Ba<sub>4</sub>Sb<sub>6</sub>O<sub>19</sub> [I23, cubic], vacancy on the Sb sublattice (V<sub>Sb</sub>) | r²SCAN with HSE06 band edges | number of unpaired spins in charge state -1: 0.00 | number of unpaired spins in charge state -3: 0.00 | number of unpaired spins in charge state -4: 1 | number of unpaired spins in charge state -5: 0.00
La<sub>3</sub>CuSiSe<sub>7</sub> [P6<sub>3</sub>, hexagonal], Cu-on-Si antisite defect (Cu<sub>Si</sub>) | r²SCAN+rVV10 with HSE06 band edges (remark: further charges may be stable) | number of unpaired spins in charge state 0: 1 | number of unpaired spins in charge state -1: 2 | number of unpaired spins in charge state -2: 1 | number of unpaired spins in charge state -3: 0.00
wolframite-type ScTaO4 [P2/c], F on O's site, site 4g at 0.24 0.12 0.59 | r²SCAN with HSE06 band edges | number of unpaired spins in charge state +1: 0.00 | number of unpaired spins in charge state 0: 1 | number of unpaired spins in charge state -1: 0.00
sanbornite (BaSi<sub>2</sub>O<sub>5</sub>), P-for-Si substitution (P<sub>Si</sub>) | r²SCAN with HSE06 band edges | number of unpaired spins in charge state +1: 0.00 | number of unpaired spins in charge state 0: 1 | number of unpaired spins in charge state -1: 0.00
In<sub>2</sub>TeO<sub>6</sub> [P321, trigonal], In-on-Te antisite defect (In<sub>Te</sub>), site 1a at 0 0 0 | r²SCAN with HSE06 band edges | number of unpaired spins in charge state +2: 3 | number of unpaired spins in charge state 0: 3 | number of unpaired spins in charge state -1: 2 | number of unpaired spins in charge state -2: 1 | number of unpaired spins in charge state -3: 0.00
HgRh<sub>2</sub>Se<sub>4</sub> [Fd-3m, cubic], Hg-on-Rh antisite defect (Hg<sub>Rh</sub>) | r²SCAN with HSE06 band edges (remark: further charges may be stable) | number of unpaired spins in charge state +1: 2 | number of unpaired spins in charge state -1: 0.00
Ruddlesden–Popper NaNdTiO<sub>4</sub> [P4/nmm, tetragonal], vacancy on the O sublattice (V<sub>O</sub>), site 2c at 0.25 0.25 0.91 | r²SCAN with HSE06 band edges (remark: The perfect crystal gains by a distortion that a defect or a carrier set off in another calculation, so it is probably unstable at 0 K, and these numbers are for the undistorted form) | number of unpaired spins in charge state +2: 0.00 | number of unpaired spins in charge state +1: 1 | number of unpaired spins in charge state 0: 0.00
BaB<sub>2</sub>Se<sub>4</sub> [Cc, monoclinic], La-for-Ba substitution (La<sub>Ba</sub>) | r²SCAN+rVV10 with HSE06 band edges (remark: further charges may be stable) | number of unpaired spins in charge state +1: 0.00 | number of unpaired spins in charge state 0: 1
HfSnO<sub>4</sub> [Cmmm, orthorhombic], vacancy on the Sn sublattice (V<sub>Sn</sub>) | r²SCAN with HSE06 band edges | number of unpaired spins in charge state -4: 0.00
IrSiS [P2<sub>1</sub>/c, monoclinic], vacancy on the S sublattice (V<sub>S</sub>) | r²SCAN with HSE06 band edges (remark: further charges may be stable) | number of unpaired spins in charge state +2: 0.00 | number of unpaired spins in charge state +1: 1 | number of unpaired spins in charge state 0: 0.00 | number of unpaired spins in charge state -2: 0.00
PKU-5 (Al4B6O15), O vacancy, site 9b at 0.07 0.68 0.26 | r²SCAN with HSE06 band edges (remark: further charges may be stable) | number of unpaired spins in charge state +2: 0.00 | number of unpaired spins in charge state +1: 1 | number of unpaired spins in charge state 0: 0.00 | number of unpaired spins in charge state -2: 0.00
Pb<sub>5</sub>O<sub>4</sub>(SO<sub>4</sub>) [P2<sub>1</sub>/c, monoclinic], Li-for-Pb substitution (Li<sub>Pb</sub>), site 4e at 0.38 0.06 0.62 | r²SCAN with HSE06 band edges (remark: further charges may be stable) | number of unpaired spins in charge state 0: 1 | number of unpaired spins in charge state -1: 0.00
tetragonal ZrO<sub>2</sub>, Mo at an interstitial site (Mo<sub>i</sub>) | r²SCAN with HSE06 band edges (remark: further charges may be stable) | number of unpaired spins in charge state +6: 0.00 | number of unpaired spins in charge state +5: 1 | number of unpaired spins in charge state +3: 1 | number of unpaired spins in charge state +2: 0.00
Mg<sub>2</sub>Pt<sub>3</sub>O<sub>8</sub> [C2/m, monoclinic], Cl-for-O substitution (Cl<sub>O</sub>), site 4i at 0.4 0 0.63 | r²SCAN with HSE06 band edges (remark: further charges may be stable) | number of unpaired spins in charge state +1: 0.00 | number of unpaired spins in charge state 0: 1
chalcopyrite AgInSe<sub>2</sub>, Ag-on-In antisite defect (Ag<sub>In</sub>) | r²SCAN+rVV10 with HSE06 band edges (remark: further charges may be stable) | number of unpaired spins in charge state 0: 2 | number of unpaired spins in charge state -1: 1
ordered Cd<sub>0.5</sub>Zn<sub>0.5</sub>S [Pmc2<sub>1</sub>, orthorhombic], In-for-Cd substitution (In<sub>Cd</sub>) | r²SCAN with HSE06 band edges (remark: further charges may be stable) | number of unpaired spins in charge state +1: 0.00 | number of unpaired spins in charge state 0: 1
AsSe2 [C2], Br on Se's site, site 4c at 0.17 0.79 0.85 | r²SCAN+rVV10 with HSE06 band edges | number of unpaired spins in charge state +1: 0.00 | number of unpaired spins in charge state 0: 1 | number of unpaired spins in charge state -1: 0.00
Rb2ThF6 [P-62m], Ba on Rb's site | r²SCAN with HSE06 band edges (remark: further charges may be stable) | number of unpaired spins in charge state +1: 0.00 | number of unpaired spins in charge state 0: 1
SrMg<sub>2</sub>S<sub>3</sub> [P-3m1, trigonal], Ni-for-Mg substitution (Ni<sub>Mg</sub>) | r²SCAN with HSE06 band edges | number of unpaired spins in charge state +2: 0.00 | number of unpaired spins in charge state +1: 1 | number of unpaired spins in charge state 0: 2 | number of unpaired spins in charge state -1: 1 | number of unpaired spins in charge state -2: 0.00
α-ZnP2O6 [C2/c], interstitial O | r²SCAN with HSE06 band edges (remark: further charges may be stable) | number of unpaired spins in charge state +2: 0.00 | number of unpaired spins in charge state +1: 1 | number of unpaired spins in charge state 0: 0.00 | number of unpaired spins in charge state -2: 0.00
Sr3Ge2B6O16 [P-1], Sb on Ge's site | r²SCAN with HSE06 band edges | number of unpaired spins in charge state +1: 0.00 | number of unpaired spins in charge state 0: 1 | number of unpaired spins in charge state -1: 0.00
Sr<sub>2</sub>InTaO<sub>6</sub> [C2/m, monoclinic], N-for-O substitution (N<sub>O</sub>), site 8j at 0.04 0.26 0.3 | r²SCAN with HSE06 band edges | number of unpaired spins in charge state +3: 0.00 | number of unpaired spins in charge state +2: 1 | number of unpaired spins in charge state 0: 1 | number of unpaired spins in charge state -1: 0.00
Pb2O3 [P21/c], Cl on O's site, site 4e at 0.37 0.13 0.76 | r²SCAN with HSE06 band edges | number of unpaired spins in charge state +1: 0.00 | number of unpaired spins in charge state 0: 1 | number of unpaired spins in charge state -1: 0.00
AgGaTeSe [Cc, monoclinic], vacancy on the Ga sublattice (V<sub>Ga</sub>) | r²SCAN+rVV10 with HSE06 band edges (remark: further charges may be stable) | number of unpaired spins in charge state +1: 0.00 | number of unpaired spins in charge state -1: 0.00 | number of unpaired spins in charge state -2: 1 | number of unpaired spins in charge state -3: 0.00
ordered In<sub>0.5</sub>Al<sub>0.5</sub>Sb [I-42d, tetragonal], Fe-for-In substitution (Fe<sub>In</sub>) | r²SCAN+rVV10 with HSE06 band edges | number of unpaired spins in charge state 0: 5 | number of unpaired spins in charge state -1: 4 | number of unpaired spins in charge state -2: 3
alpha-Al<sub>2</sub>O<sub>3</sub>, As at an interstitial site (As<sub>i</sub>) | r²SCAN with HSE06 band edges | number of unpaired spins in charge state +5: 0.00 | number of unpaired spins in charge state +3: 0.00 | number of unpaired spins in charge state +1: 0.00 | number of unpaired spins in charge state -1: 0.00 | number of unpaired spins in charge state -2: 1 | number of unpaired spins in charge state -3: 0.00
Ba<sub>2</sub>Mg(BO<sub>3</sub>)<sub>2</sub> [R-3m, rhombohedral], interstitial O (O<sub>i</sub>) | r²SCAN with HSE06 band edges (remark: further charges may be stable) | number of unpaired spins in charge state 0: 0.00 | number of unpaired spins in charge state -1: 1 | number of unpaired spins in charge state -2: 0.00
Bi<sub>3</sub>InO<sub>6</sub> [R-3, rhombohedral], N-for-O substitution (N<sub>O</sub>), site 18f at 0.06 0.2 0.39 | r²SCAN with HSE06 band edges (remark: further charges may be stable) | number of unpaired spins in charge state +3: 2 | number of unpaired spins in charge state +1: 0.00 | number of unpaired spins in charge state -1: 0.00
AgCd<sub>2</sub>InS<sub>4</sub> [I-42m, tetragonal], vacancy on the Cd sublattice (V<sub>Cd</sub>) | r²SCAN+rVV10 with HSE06 band edges (remark: further charges may be stable) | number of unpaired spins in charge state +2: 0.00 | number of unpaired spins in charge state -1: 1 | number of unpaired spins in charge state -2: 0.00
Ag<sub>2</sub>GaBSe<sub>4</sub> [I-4, tetragonal], vacancy on the Ga sublattice (V<sub>Ga</sub>) | r²SCAN with HSE06 band edges | number of unpaired spins in charge state +2: 1 | number of unpaired spins in charge state +1: 0.00 | number of unpaired spins in charge state 0: 1 | number of unpaired spins in charge state -1: 0.00 | number of unpaired spins in charge state -3: 0.00
zinc-blende MgSe [F-43m], Li on Mg's site | r²SCAN+rVV10 with HSE06 band edges (remark: further charges may be stable) | number of unpaired spins in charge state 0: 1 | number of unpaired spins in charge state -1: 0.00
Ba<sub>2</sub>CaF<sub>6</sub> [Immm, orthorhombic], Li-for-Ca substitution (Li<sub>Ca</sub>) | r²SCAN with HSE06 band edges (remark: further charges may be stable) | number of unpaired spins in charge state 0: 1 | number of unpaired spins in charge state -1: 0.00